1. MoTi$_2$Al (Fm-3m, cubic): r2SCAN+rVV10 calculated band-gap energy 0.0 eV